Calculated properties

Compound; Theory; Remark; Result
4H-SiC channel with an amorphous BeSrO2 dielectric; r2SCAN with hybrid band edges; a learned potential made the glass; valence band offset (barrier for holes from 4H-SiC into BeSrO2) 2.676 eV
GaW on amorphous HfSiO4; r2SCAN with HSE06 band edges; "a learned potential made the glass; doubtful"; hole Schottky barrier 4.532 eV